First-principles data

r2SCAN gives BaZrGeO5 (C2/c, no. 15) (remark: elastically unstable) a stiffness coefficient c11 of 173 GPa, a stiffness coefficient c12 of 62.7 GPa, a stiffness coefficient c13 of 62.0 GPa, a stiffness coefficient c22 of 250 GPa, a stiffness coefficient c23 of 80.6 GPa and a stiffness coefficient c33 of 187 GPa.
r2SCAN predicts that Ti6RuBi2 (P-62m, no. 189) has a N(EF) of 0.71 per eV per atom.
r2SCAN gives Sc2MgIn5 (Pbam) a spectral extent of optical hyperbolicity of 0.00 eV and an average interband ε₂ between 800 and 2500 nm of 33.
r2SCAN+U predicts that Ba4NiRe2O12 (R-3m) has a 2p orbital population per O atom (occupied states) of 5.0 and a mean energy of the filled oxygen 2p states measured from the valence band edge of -2.12 eV.
r2SCAN gives Ba2MgCu3Sn4 (P-4m2, no. 115) a calculated bandgap energy of 0.0 eV.
r2SCAN+rVV10 gives MoTe3 (P2_1/c, no. 14) a hole effective mass at 2° from the c axis of 1.4 m_0, a hole eff. mass (b direction) of 2.1 m_0 and a hole effective mass at 2° from the normal to the bc plane of 12 m_0.
r2SCAN predicts that CaRu2B2 (C2/c, no. 15) has a principal component of the electric field gradient at the calcium site of 1.50 ×10²¹ V/m², a η of the EFG at Ca of 0.06, a Ca NQCC (absolute value) of 1.48 MHz, a highest ν_NQR(Ca) of 0.318 MHz, a principal component of the electric field gradient at the ruthenium site of -9.06 ×10²¹ V/m² and a η of the EFG at Ru of 0.67.
r2SCAN+rVV10 shifted to the HSE06 gap predicts that Cs2Ni2PtSe4 (Fmmm, no. 69) has a long-wavelength limit of the optical refractive index n∞ of 2.62, an electronic part of the relative permittivity (εel) of 6.85, an optical constant n at 589 nm of 3.28, an optical birefringence (λ → ∞) of 0.166, a 589 nm birefringence of 0.602 and a photon energy hν at the 1 per micron onset of direct absorption of 2.09 eV.
r2SCAN gives YPt4Cu (F-43m, no. 216) a 4d orbital population per Y atom (occupied states) of 2.1, an Y 4d-band center vs. EF (occupied states) of -2.90 eV, a 5d orbital population per Pt atom (occupied states) of 9.0, a Pt 5d-band center vs. EF (occupied states) of -3.36 eV, a 3d orbital population per Cu atom (occupied states) of 9.8 and a Cu 3d-band center vs. EF (occupied states) of -1.87 eV.
r2SCAN shifted to the HSE06 gap gives Nb2Ir2InSb (I-42d, no. 122) a long-wavelength limit of the optical refractive index n∞ of 4.27, an electronic part of the relative permittivity (εel) of 18.2, an optical constant n at 589 nm of 5.85, an optical birefringence (λ → ∞) of 0.023, a 589 nm birefringence of 0.257 and a photon energy hν at the 1 per micron onset of direct absorption of 1.40 eV.
r2SCAN predicts that ScMgSn4 (I4/mcm, no. 140) has a worst-axis ρ0λ of 28.3 ×10⁻¹⁶ Ω m².
r2SCAN predicts that LiCoGe (P4/nmm) has a ΔHf of -0.2 eV/atom.